DFT results

## C40 vanadium disilicide (No. 180)
DFT (PBE) results
magnetic moment: 0.00 μB per atom

## cubic CsHgCl3 (Pm-3m), start: HSE06
derived from G₀W₀@HSE06 results
widening of HSE06's gap by G0W0: 0.89 eV